Simulation summary

formula	symmetry	functional	result
Fe2Ni3Ir intermetallic	P2_1/m, #11	r²SCAN	Fe–Ni nearest-neighbor distance 2.42 Å; Fe–Ir nearest-neighbor distance 2.54 Å
Sr3Rh4Ga4 intermetallic	I-43m, #217	r²SCAN	Rh–Ga nearest-neighbor distance 2.44 Å; Sr–Ga nearest-neighbor distance 3.17 Å
Cu9Ag intermetallic	Pmmm, #47	r²SCAN	resistivity–mean free path product along the worst axis 8.23 ×10⁻¹⁶ Ω m²
Li2BeGeSe4	I-4, #82	r²SCAN	Ge 4s orbital occupancy per atom 1.3; occupied Ge 4s band center relative to the valence band maximum -9.03 eV; Ge 4p orbital occupancy per atom 2.2; Se 4p orbital occupancy per atom 4.6; occupied Se 4p band center relative to the valence band maximum -1.93 eV
Mg2Ir3Zn3	Amm2	r²SCAN	electronic density of states N(E_F) with SO coupling 0.48 per eV per atom; cohesive energy including spin-orbit coupling 3.67 eV/atom
HgCd2Te2Se	Cmc2_1, #36	r2SCAN+rVV10	effective mass of electrons 0.07 m0
rubidium silver copper fluoride Rb3AgCu2F9	P-1, #2	r2SCAN+U	enthalpy of formation -2.28 eV/atom
InGaBi2	I-42d	r2SCAN+rVV10	electronic density of states N(E_F) with SO coupling 0.09 per eV per atom
In4GaSn4 intermetallic	P2/m, #10	r²SCAN	spectral extent of optical hyperbolicity 0.00 eV; mean imaginary part of the interband dielectric function from 800 to 2500 nm 67
hafnium copper aluminum germanide Hf3CuAl3Ge2	P-62m, #189	r²SCAN	EFG tensor eigenvalue V_zz for Ge -5.05 ×10²¹ V/m²; Ge-site field-gradient asymmetry parameter 0.00; absolute value of eQV_zz/h at the germanium nucleus 23.9 MHz; Ge NQR frequency ν_NQR (highest line) 3.99 MHz
Ho3Pt4 intermetallic	R-3, #148	r²SCAN	unscreened plasma energy of the conduction electrons 2.99 eV; smallest eigenvalue of the unscreened plasma frequency tensor 2.84 eV; lowest volume plasmon energy E_p 12.79 eV; −ε′/ε″ (633 nm) 0.03; solar absorptance α_s (opaque) 42 %; visible light transmittance of a 10 nm film 23 %
SrLa2Zn6 intermetallic	P6/mmm, #191	r²SCAN	color coordinate L* 82; a* coordinate in CIELAB color space -1; b* (CIELAB color) 6; C* (CIELAB color) 6
ScPd8Bi2 intermetallic	C2/m, #12	r²SCAN	Sc 3d orbital occupancy per atom 1.6; Sc 3d-band center vs. E_F (occupied states) -2.60 eV; Pd 4d orbital occupancy per atom 9.4; Pd 4d-band center vs. E_F (occupied states) -2.68 eV; Bi 6s orbital occupancy per atom 1.7; Bi 6s-band center vs. E_F (occupied states) -11.11 eV
Dy3SnC	Pm-3m	r²SCAN	mean imaginary part of the interband dielectric function from 800 to 2500 nm 9.5
LiAgC2	P-6m2	r²SCAN	average atomic basin volume of lithium from Bader analysis 3.6 Å^3; average atomic basin volume of silver from Bader analysis 27.2 Å^3; average atomic basin volume of carbon from Bader analysis 17.4 Å^3
Sc4Zr5 intermetallic	I4/mmm, #139	r²SCAN	spectral extent of optical hyperbolicity 0.00 eV; mean imaginary part of the interband dielectric function from 800 to 2500 nm 43
rubidium yttrium titanium sulfide Rb3Y3TiS8	R-3m, #166	r2SCAN+rVV10	m_e* (DOS) 1.7 m0; CB effective density of states at 300 K 5.7e+19 cm⁻³; energy separation between the two lowest conduction bands 0.06 eV; effective hole mass 0.86 m0; m_dh* 2.0 m0; effective density of states in the valence band at 300 K 7.3e+19 cm⁻³
NaCdBi intermetallic	P6_3mc, #186	r2SCAN+rVV10	enthalpy of formation -0.33 eV/atom
YScAu2 intermetallic	Amm2, #38	r²SCAN	Y–Au nearest-neighbor distance 2.89 Å; shortest Au–Au distance 2.95 Å; Sc–Au nearest-neighbor distance 2.95 Å
Sc2AsSe	P4/mmm, #123	r²SCAN	Se 4p orbital occupancy per atom 4.7; Se 4p-band center vs. E_F (occupied states) -5.18 eV
titanium aluminum germanide TiAlGe	Cmcm, #63	r²SCAN	elastic tensor component C44 65.0 GPa; elastic tensor component C55 128 GPa; elastic tensor component C66 100 GPa
LaY3Al8	P3m1	r²SCAN	average partial charge on lanthanum by Bader partitioning 1.01 e; average partial charge on yttrium by Bader partitioning 1.40 e; average partial charge on aluminum by Bader partitioning -0.65 e
NdPS4	I4_1/acd, #142	r²SCAN	Nd 5d orbital occupancy per atom 1.7; P 3p orbital occupancy per atom 2.8; S 3p orbital occupancy per atom 4.6; occupied S 3p band center relative to the valence band maximum -2.11 eV
GdCoOs intermetallic	Imma, #74	r²SCAN	volume per atom 17.1 Å³ per atom
Y4Ni3C5	C2/m	r²SCAN	orbital-resolved DOS at E_F for Y 4d (eV⁻¹ per Y atom) 0.60; orbital-resolved DOS at E_F for Ni 3d (eV⁻¹ per Ni atom) 0.46; orbital-resolved DOS at E_F for C 2p (eV⁻¹ per C atom) 0.21
Ti2Ru intermetallic	Cmcm, #63	r²SCAN	EFG tensor eigenvalue V_zz for Ru -2.29 ×10²¹ V/m²; Ru-site field-gradient asymmetry parameter 0.41; absolute value of eQV_zz/h at the ruthenium nucleus 25.4 MHz; Ru NQR frequency ν_NQR (highest line) 7.40 MHz
TiNbPt14 intermetallic	P4/mmm, #123	r²SCAN	volume per atom 15.3 Å³ per atom
Pt5Al intermetallic	C2/m, #12	r²SCAN	calculated band gap with SOC 0.00 eV
potassium calcium iodide K6CaI8	Fm-3m, #225	r2SCAN+rVV10	enthalpy of formation -1.72 eV/atom
lanthanum iridium copper germanide La2Ir4CuGe3	P-4m2, #115	r²SCAN	absolute value of eQV_zz/h at the copper nucleus 6.77 MHz; Cu NQR frequency ν_NQR (highest line) 3.39 MHz
Zr3GeAs2	Immm, #71	r²SCAN	EFG tensor eigenvalue V_zz for Ge 1.06 ×10²¹ V/m²; Ge-site field-gradient asymmetry parameter 0.12; absolute value of eQV_zz/h at the germanium nucleus 5.02 MHz; Ge NQR frequency ν_NQR (highest line) 0.836 MHz; EFG tensor eigenvalue V_zz for As -0.70 ×10²¹ V/m²; As-site field-gradient asymmetry parameter 0.08
PtAgZn2	Pmmm	r²SCAN	orbital-resolved DOS at E_F for Pt 5d (eV⁻¹ per Pt atom) 0.21; orbital-resolved DOS at E_F for Ag 4d (eV⁻¹ per Ag atom) 0.048; orbital-resolved DOS at E_F for Zn 3d (eV⁻¹ per Zn atom) 0.007